First-principles data

Calculations on MoCl5 adsorbed on a full inhibitor layer of hexanethiol (bound by HexSH → C6H13* + S* + ½ H2; 2.6 per nm²), less one molecule per cell, on clean Mo(110) surface (in-plane cell area 1.54 nm²) with optB88-vdW//r2SCAN+rVV10 (remark: not checked against measurements; its electronic state is in doubt) yield a molecular adsorption energy (negative if bound) of -5.89 eV.

Calculations on MoO2Cl2 adsorbed on a full inhibitor layer of pivalic acid (bound by tBuCOOH + OH* → C5H9O2* + H2O; 2.8 per nm²), less one molecule per cell, on a-SiO₂ with a surface OH coverage of 4.1 per nm² (in-plane cell area 1.45 nm²) with HSE06-D3(BJ)//r2SCAN+rVV10 (remark: not checked against measurements; one patch of a glass that a learned potential made; the slab has a lower form) yield a molecular adsorption energy (negative if bound) of -0.81 eV.

Calculations on (cyclopentadienyl)tris(dimethylamido)hafnium adsorbed on a full inhibitor layer of 3-hexyne (bound by hexyne → C6H9* + ½ H2; 3.4 per nm²), less one molecule per cell, on clean W(110) surface (in-plane cell area 1.48 nm²) with r2SCAN+rVV10 (remark: not checked against measurements) yield a molecular adsorption energy (negative if bound) of -1.42 eV.

Calculations on tetrakis(tert-butoxo)hafnium adsorbed on a full inhibitor layer of aniline (bound by aniline + OH* → C6H6N* + H2O; 4.2 per nm²), less one molecule per cell, on a-HfO₂ with a surface OH coverage of 6.7 per nm² (in-plane cell area 1.19 nm²) with ωB97M-V//r2SCAN+rVV10 (remark: not checked against measurements; crowded by its periodic images; one patch of a glass that a learned potential made) yield a molecular adsorption energy (negative if bound) of -1.40 eV.

Calculations on Hf(NO3)4 adsorbed on clean Co(0001) surface (in-plane cell area 0.84 nm²) with r2SCAN+rVV10 (remark: a lower, reacted state exists) yield a molecular adsorption energy (negative if bound) of -2.66 eV.

Calculations on RuO4 adsorbed on a full inhibitor layer of ethanethiol (bound by EtSH → C2H5S* + ½ H2; 5.0 per nm²) on clean TiN(100) surface (in-plane cell area 1.78 nm²) with rev-vdW-DF2//r2SCAN+rVV10 (remark: not checked against measurements; the adsorbed precursor is ionized, so this holds only at about one per cell) yield a molecular adsorption energy (negative if bound) of -0.57 eV.

With optB88-vdW//r2SCAN+rVV10, we obtain for TiBr4 adsorbed on NH₂/NH-terminated amorphous Si₃N₄ (4.3 NH₂/nm², 4.3 NH/nm²) (in-plane cell area 1.16 nm²) (remark: not checked against measurements; includes a surface proton's move; one patch of a glass that a learned potential made; the slab has a lower form) a molecular adsorption energy (negative if bound) of -1.75 eV.

Calculations on H2O adsorbed on a full inhibitor layer of aniline (bound by aniline → C6H6N* + ½ H2; 5.4 per nm²) on clean Cu(111) surface (in-plane cell area 1.48 nm²) with optB88-vdW//r2SCAN+rVV10 (remark: r2SCAN+rVV10 missed its lab check on layers' densities and losses; the reference surface relaxed to a lower form) yield a molecular adsorption energy (negative if bound) of -0.03 eV.